{"compound": "IrAl", "space_group": "Pm-3m", "system": "O trapped at a vacancy of Al, O next to 4 Al and 1 Ir, one Ir atom moved from its own site to a site of Al", "method": "PBEsol on rescaled r2SCAN geometries", "remark": "not checked against measurements; the real crystal is probably full of vacancies, unlike this ideal one", "vacancy trapping energy of interstitial oxygen neglecting zero-point energy (positive when trapping is favorable) [eV]": 0.76, "zero-point-corrected vacancy binding energy E_bind of interstitial O (ZPE from r2SCAN, positive when binding is favorable) [eV]": 0.79}
{"compound": "AlNi3", "space_group": "Pm-3m", "system": "O at a vacancy trap on the Ni sublattice, O at a site neighboring 4 Ni", "method": "RPBE on rescaled r2SCAN geometries", "remark": "not checked against measurements; run without spin, though r2SCAN would give the crystal moments", "vacancy trapping energy of interstitial oxygen neglecting zero-point energy (positive when trapping is favorable) [eV]": 1.15, "zero-point-corrected vacancy binding energy E_bind of interstitial O (ZPE from r2SCAN, positive when binding is favorable) [eV]": 1.16}
{"compound": "TiB2", "space_group": "P6/mmm", "system": "O at a vacancy trap on the Ti sublattice, O at a site neighboring 2 B", "method": "r2SCAN+rVV10 on rescaled r2SCAN geometries", "remark": "not checked against measurements", "vacancy trapping energy of interstitial oxygen neglecting zero-point energy (positive when trapping is favorable) [eV]": 2.00, "zero-point-corrected vacancy binding energy E_bind of interstitial O (ZPE from r2SCAN, positive when binding is favorable) [eV]": 2.03}
{"compound": "IrSi", "space_group": "Pnma", "system": "O at a vacancy trap on the Ir sublattice, O coordination: 2 Si + 1 Ir", "method": "PBEsol on rescaled r2SCAN geometries", "remark": "not checked against measurements", "vacancy trapping energy of interstitial oxygen neglecting zero-point energy (positive when trapping is favorable) [eV]": 2.28, "zero-point-corrected vacancy binding energy E_bind of interstitial O (ZPE from r2SCAN, positive when binding is favorable) [eV]": 2.30}
{"compound": "CoSi", "space_group": "P213", "system": "O at a vacancy trap on the Si sublattice, O coordination: 1 Si + 3 Co", "method": "RPBE on rescaled r2SCAN geometries", "remark": "not checked against measurements", "vacancy trapping energy of interstitial oxygen neglecting zero-point energy (positive when trapping is favorable) [eV]": 1.91, "zero-point-corrected vacancy binding energy E_bind of interstitial O (ZPE from r2SCAN, positive when binding is favorable) [eV]": 1.93}